Calculated properties

compound & symmetry & case & functional & substitution energy [eV] \\
\hline
Ge$_{2}$N$_{2}$O & Cm & Na$_{\mathrm{Ge}}$, 1 out of 12 & r2SCAN & 6.16 \\